{"compound": "LaRuSn3", "space_group": "I4mm", "system": "(100) surface, 4.7 Å film", "method": "DFT-PBEsol", "remark": "doubtful", "N(E) within ~0.2 eV of EF [states/eV per atom]": 0.562}
{"compound": "Y3Pd2Al(110) surface", "space_group": "P4/mmm", "system": "7.3 Å slab", "method": "AM05", "N(E) within ~0.2 eV of EF [states/eV per atom]": 0.629}
{"compound": "Ba2Au5Ga", "system": "(100) film, about 10 Å thick (on the ordered crystal's own axes), with Cu for the outermost Au", "method": "DFT-PBEsol", "N(E) within ~0.2 eV of EF [states/eV per atom]": 0.463}
{"compound": "LaRhPF(100) surface", "space_group": "P4/nmm", "system": "3.9 Å slab", "method": "DFT-r2SCAN", "N(E) within ~0.2 eV of EF [states/eV per atom]": 0.383}
{"compound": "Ba2PdSn6", "space_group": "P-3m1", "method": "DFT-HSE06", "N(E) within ~0.2 eV of EF [states/eV per atom]": 0.321}
{"compound": "TiSn2S2Se4", "space_group": "C2/m", "method": "rVV10", "N(E) within ~0.2 eV of EF [states/eV per atom]": 0.316, "G_VRH [GPa]": 16.46, "Young's modulus E in the Hill approximation [GPa]": 42.77, "Poisson's ratio νH in the Hill approximation": 0.299}
{"compound": "CrNiP(010) surface", "space_group": "Pnma", "system": "5.2 Å slab", "method": "DFT-r2SCAN", "remark": "not the ground state", "N(E) within ~0.2 eV of EF [states/eV per atom]": 0.521, "spin polarization near the Fermi level [%]": 10.29, "maximum atom-resolved spin moment [μB]": 3.392}
{"compound": "Ag8Ge", "system": "(100) film, about 9 Å thick, with Au for the outermost Ag", "method": "DFT-r2SCAN", "remark": "doubtful", "N(E) within ~0.2 eV of EF [states/eV per atom]": 0.233}
{"compound": "Sc2ZnN(110) surface", "space_group": "Cmcm", "system": "9.3 Å slab", "method": "DFT-PBEsol", "N(E) within ~0.2 eV of EF [states/eV per atom]": 0.656}
{"compound": "Ti2TaRu6Al3(10-10) surface", "space_group": "P-3m1", "system": "7.4 Å slab", "method": "r2SCAN+SOC", "N(E) within ~0.2 eV of EF [states/eV per atom]": 0.682}
{"compound": "Zr3In2Al(110) surface", "space_group": "P4/mmm", "system": "8.7 Å slab", "method": "DFT-r2SCAN", "N(E) within ~0.2 eV of EF [states/eV per atom]": 0.939}
{"compound": "Ba2CaReO6", "space_group": "I4/m", "system": "(100) surface, 5.9 Å film", "method": "r2SCAN+SOC", "N(E) within ~0.2 eV of EF [states/eV per atom]": 0.487}
{"compound": "Ca2GaSi", "space_group": "Amm2", "system": "(110) surface, 8.9 Å film", "method": "WC", "N(E) within ~0.2 eV of EF [states/eV per atom]": 0.547}
{"compound": "Sc2Ti2Ge2N(100) surface", "space_group": "I4/mmm", "system": "8.0 Å slab", "method": "DFT-r2SCAN", "N(E) within ~0.2 eV of EF [states/eV per atom]": 0.891}
{"compound": "Sr3Ca5", "space_group": "R-3m", "system": "(11-20) surface, 8.0 Å film", "method": "optB88-vdW", "remark": "doubtful", "N(E) within ~0.2 eV of EF [states/eV per atom]": 1.295}
{"compound": "Ta8Ru", "space_group": "I4/mmm", "method": "DFT-HSE06", "N(E) within ~0.2 eV of EF [states/eV per atom]": 0.725}
{"compound": "Pd2AuTe6(11-20) surface", "space_group": "P-31m", "system": "14.2 Å slab", "method": "DFT-HSE06", "N(E) within ~0.2 eV of EF [states/eV per atom]": 0.278}
{"compound": "SmScSi(001) surface", "space_group": "I4/mmm", "system": "7.8 Å slab", "method": "DFT-PBEsol", "N(E) within ~0.2 eV of EF [states/eV per atom]": 3.666, "spin polarization near the Fermi level [%]": 89.90, "maximum atom-resolved spin moment [μB]": 5.667}
{"compound": "AuAl(0001) surface", "space_group": "P63/mcm", "system": "4.8 Å slab", "method": "DFT-PBEsol", "remark": "doubtful", "N(E) within ~0.2 eV of EF [states/eV per atom]": 0.388}
{"compound": "TaPtNiCu", "space_group": "I-4m2", "method": "DFT-PBEsol", "N(E) within ~0.2 eV of EF [states/eV per atom]": 0.622, "mean Fermi velocity ⟨vF⟩ [10⁵ m/s]": 1.980}
{"compound": "ZrSnS3Se", "space_group": "Cm", "method": "rVV10", "N(E) within ~0.2 eV of EF [states/eV per atom]": 0.163, "G_VRH [GPa]": 17.29, "Young's modulus E in the Hill approximation [GPa]": 44.36, "Poisson's ratio νH in the Hill approximation": 0.283}
{"compound": "LaAu2AgAl2", "space_group": "P-3m1", "method": "rev-vdW-DF2", "N(E) within ~0.2 eV of EF [states/eV per atom]": 0.515}
{"compound": "Sr4Ca3Zn2", "space_group": "C2/m", "method": "DFT-HSE06", "N(E) within ~0.2 eV of EF [states/eV per atom]": 0.913}
{"compound": "Sr5Mg(10-10) surface", "space_group": "P-62m", "system": "18.2 Å slab", "method": "DFT-HSE06", "remark": "doubtful", "N(E) within ~0.2 eV of EF [states/eV per atom]": 0.710}
{"compound": "kotulskite (palladium monotelluride)", "system": "(11-20) slab, 12.5 Å slab", "method": "DFT-HSE06", "N(E) within ~0.2 eV of EF [states/eV per atom]": 0.347}
{"compound": "CaCu4Zn2", "space_group": "I4/mmm", "system": "(101) surface, 3.9 Å film", "method": "SOGGA", "remark": "doubtful: the k-mesh, or the interpolation on it, may be too coarse", "N(E) within ~0.2 eV of EF [states/eV per atom]": 0.346}
{"compound": "CaIn2Ge2", "space_group": "P-3m1", "method": "r2SCAN+D3(BJ)-ATM", "N(E) within ~0.2 eV of EF [states/eV per atom]": 0.098}
{"compound": "Pt3B2", "space_group": "R-3c", "method": "DFT-PBEsol", "N(E) within ~0.2 eV of EF [states/eV per atom]": 0.137, "G_VRH [GPa]": 90.24, "Young's modulus E in the Hill approximation [GPa]": 243.3, "elastic stiffness constant C11 [GPa]": 401.5, "elastic stiffness constant C12 [GPa]": 235.8, "elastic stiffness constant C13 [GPa]": 227.0}
{"compound": "CaLa2O2", "system": "(101) slab, ~12 Å thick, indexed on the ordered crystal's axes", "method": "SOGGA", "N(E) within ~0.2 eV of EF [states/eV per atom]": 0.974}
{"compound": "Hf2AsP", "space_group": "R3m", "system": "(11-20) surface, 7.3 Å film", "method": "r2SCAN+SOC", "N(E) within ~0.2 eV of EF [states/eV per atom]": 0.422}
{"compound": "half-Heusler MgPdSb", "space_group": "F-43m", "method": "DFT-HSE06", "N(E) within ~0.2 eV of EF [states/eV per atom]": 0.354, "mean Fermi velocity ⟨vF⟩ [10⁵ m/s]": 9.501}
{"compound": "NbNi2Al3(110) surface", "space_group": "P4/mmm", "system": "6.0 Å slab", "method": "DFT-r2SCAN", "N(E) within ~0.2 eV of EF [states/eV per atom]": 0.619}